α-cristobalite SiO2(101) surface with 4.9 single silanol groups per nm², band of the antisymmetric Hf-N stretch of N bonded to two C and Hf (mixed with the rock of CH3 bonded to N; symmetric N-C stretch of CH3 bonded to N; one mode per cell) at the reacting site after the step Mg-O-H* + Hf(NMe2)4 → Mg-O-Hf(NMe2)3* + HNMe2 (earlier: MgCp2 binds at O-H and loses Cp as CpH, then H2O replaces the grafted group's Cp with OH, releasing CpH), 1.6 nm² cell; r²SCAN+rVV10 (remark: the product may have lower forms); average length of the stretching bonds: 2.026 Å; interatomic force constant along the bond axis, from the Cartesian Hessian: 19.6 eV/Å²; relative contribution of the named vibration to the band: 49 %
a-InGaZnO4 surface at a coverage of 6.9 OH/nm², band of the Si-O stretch of OH bonded to Si (mixed with the bend of OH bonded to two Zn; one mode per cell) at the reacting site after the step O-SiH2(NEt2)* + H2O → O-SiH2(OH)* + HNEt2 (earlier: SiH2(NEt2)2 binds at O-H and loses NEt2 as HNEt2), 1.2 nm² cell; r²SCAN+rVV10 (remark: one small patch, and a learned potential made the glass; the product may have lower forms); average length of the stretching bonds: 1.629 Å; interatomic force constant along the bond axis, from the Cartesian Hessian: 26.7 eV/Å²; relative contribution of the named vibration to the band: 36 %
β-Si3N4(0001) functionalized with NH2 at 6.0/nm² and NH at 6.0/nm², band of the Hf-N stretch of NH2 bonded to Hf (one mode per cell) at the reacting site after the step N-Hf(NH2)(NMe2)2* + NH3 → N-Hf(NH2)2(NMe2)* + HNMe2 (earlier: Hf(NMe2)4 binds at N-H and loses NMe2 as HNMe2, then NH3 replaces the grafted group's NMe2 with NH2, releasing HNMe2), 1.5 nm² cell; rev-vdW-DF2 (remark: the product may have lower forms); average length of the stretching bonds: 2.114 Å
clean Mo(110) surface, band of the antisymmetric Ta-Cl stretch of Cl bonded to Mo and Ta (mixed with the symmetric Mo-Cl stretch of Cl bonded to three Mo; one mode per cell) at the reacting site after the step TaCl5 → TaCl4* + Cl*, 1.1 nm² cell; r²SCAN+rVV10 (remark: the product may have lower forms); average length of the stretching bonds: 2.415 Å; interatomic force constant along the bond axis, from the Cartesian Hessian: 7.4 eV/Å²; relative contribution of the named vibration to the band: 61 %
Si(110) covered with hydrogen except at the reacting site, band of the Si-H stretch of SiH bonded to three Si (3 modes per cell) beside the reacting site before the step SiHCl3(g) → SiCl3* + H* (at two bonded surface atoms (bare Si and bare Si)), 1.3 nm² cell; rev-vdW-DF2; average length of the stretching bonds: 1.509 Å
hydroxylated α-Al2O3(0001) with a bridging OH density of 15.3 nm⁻², band of the Al-O stretch of OH bonded to two Al (3 modes per cell) at the reacting site after the step O-H* + HfI4 → O-HfI3* + HI, 1.4 nm² cell; DFT (PBEsol) (remark: the product may have lower forms); average length of the stretching bonds: 1.816 Å
bare Ru(0001), band of the antisymmetric Ru-N stretch of NH bonded to three Ru (2 modes per cell) at the reacting site after the step NH2* → NH* + H* (earlier: NH2 is adsorbed alone), 1.0 nm² cell; rev-vdW-DF2 (remark: the product may have lower forms); average length of the stretching bonds: 2.011 Å